First-principles data

Calculations on Hf₂TiNiIr₂Al₃ [#38] with r²SCAN yield a field gradient Vzz (Ir) of 40.3 ×10²¹ V/m², a field gradient's asymmetry (Ir) of 0.20, a quadrupole coupling size (Ir) of 795 MHz and a highest NQR line (Ir) of 400 MHz. Calculations on C at the O position in alpha-silver gallate with r²SCAN with HSE06 band edges (remark: further charges may be stable) yield a transition level above valence band (+4/+3) of 0.43 eV, a transition level above valence band (+3/+2) of 0.72 eV, a transition level below conduction band (+3/+2) of 1.30 eV, a transition level above valence band (+2/+1) of 0.78 eV and a transition level below conduction band (+2/+1) of 1.24 eV. With r²SCAN+rVV10 with HSE06 band edges, we obtain for cubic C(100) on a CaZrO₃(010) substrate a valence offset (film less substrate) of 2.39 eV and a conduction offset (film less substrate) of 2.06 eV. With HSE06 + SOC, we obtain for holes in La2Pd2O5 [P42/m] (remark: The holes are so heavy that they may hop rather than move in bands, which the calculation assumes) a Seebeck coefficient at 300 K (doping 1e+18 per cm³) of 720 μV/K, a Seebeck coefficient at 300 K (doping 1e+19 per cm³) of 522 μV/K, a Seebeck coefficient at 300 K (doping 1e+20 per cm³) of 324 μV/K and a Seebeck coefficient at 300 K (doping 1e+21 per cm³) of 125 μV/K. With r²SCAN+rVV10, we obtain for Sr2ZnAl [R3m] a quadrupole coupling size (Al) of 6.53 MHz and a highest NQR line (Al) of 1.96 MHz. With r²SCAN+rVV10 shifted to the HSE06 gap, we obtain for C₂₁H₁₃BF₂N₂S [#2] a refractive index at 589 nm of 3.25. Calculations on the Ti-Mn-Co compound Ti₄Mn₃Co [#123] with r²SCAN yield a magnon bandwidth of 473 meV. Calculations on the Ba-Sr-Ni compound Ba₃SrNi [#9] with r²SCAN+rVV10 yield a quadrupole coupling size (Ni) of 7.05 MHz and a highest NQR line (Ni) of 3.59 MHz. With r²SCAN + SOC, we obtain for holes in the valence band of Ba-Sr-Mg-Bi compound BaSrMgBi₂ [#36] (remark: The undoped crystal's own electrons and holes change the coefficient by 10 μV/K or more up to 10¹⁹ per cm³ at 600 K and up to 10¹⁹ at 900 K, and the second set's often at heavier doping and lower temperature too. Those values, of which some even have their sign reversed, hang on the gap, and on giving electrons and holes the same relaxation time. r2SCAN usually makes a gap too narrow. HSE06 gives these bands a gap of 0.32 eV) a Seebeck coefficient at 900 K (doping 1e+18 per cm³) of -7 μV/K. Calculations on SrAu4Ga4 [P42/nmc] with r²SCAN yield a field gradient Vzz (Au) of -11.7 ×10²¹ V/m² and a field gradient's asymmetry (Au) of 0.28. Calculations on the 197Au Mössbauer spectrum of Zr6MoAu [I4/mmm] with r²SCAN yield a quadrupole splitting (Au) of 0.09 mm/s, a field gradient Vzz (Au) of 0.87 ×10²¹ V/m² and a field gradient's asymmetry (Au) of 0.00. With r²SCAN with HSE06 band edges, we obtain for S on the O site in La₃CuO₂S₃ [#62] (site 4c at 0.23 0.25 0.99, in the growth that favours it most) a formation energy with Fermi level in mid gap of 1.35 eV. With r²SCAN, we obtain for K₂Mg(H₂P₂O₇)₂·2H₂O [#2] (at 300 K) a lattice thermal diffusivity of 0.68 mm²/s and a heat capacity weighted anharmonic linewidth percent of frequency of 4.0. Calculations on Cd4Te3Se [Pmm2] with r²SCAN+rVV10 yield a rms displacement at 298 K (Se, a) of 0.129 Å, a rms displacement at 298 K (Se, b) of 0.132 Å and a rms displacement at 298 K (Se, c) of 0.144 Å. Calculations on Cr on Sn's site in Ag2BeSnSe4 [I-4] with HSE yield a transition level above valence band (0/-1) of 0.69 eV and a transition level below conduction band (0/-1) of 0.74 eV. With r²SCAN, we obtain for the Ca-Pt-Al compound CaPtAl₂ [#63] a field gradient Vzz (Pt) of 17.1 ×10²¹ V/m² and a field gradient's asymmetry (Pt) of 0.31.